Computed values

[DFT-PBE] Ni2Pd (P-3m1, No. 164): length of lattice vector a = 2.641 angstrom, c-axis length = 6.261 angstrom, volumetric mass density = 9.824 g/cm^3, avg. NN distance r_NN = 2.513 angstrom, shortest nearest-neighbor distance = 2.449 angstrom
[DFT-PBEsol] hexagonal CdTe: length of lattice vector a = 4.585 angstrom, c-axis length = 7.520 angstrom [experimental value: a = 4.57, c = 7.47 Å (hexagonal)]
[DFT-PBE] Co2NiSi3Ti3 (Amm2, No. 38): length of lattice vector a = 3.703 angstrom, lattice parameter b = 10.44 angstrom, c-axis length = 6.075 angstrom, volumetric mass density = 5.718 g/cm^3, avg. NN distance r_NN = 2.415 angstrom, shortest nearest-neighbor distance = 2.326 angstrom
[DFT-PBEsol] GaIn3N4 (P3m1, No. 156), O-for-N substitution (site 2 of 4), site fraction 1/16: length of lattice vector a = 3.447 angstrom, c-axis length = 11.26 angstrom, average of the 4 shortest interatomic distances from the doping site = 2.191 angstrom, lattice volume change on a per-atom basis = 0.676 %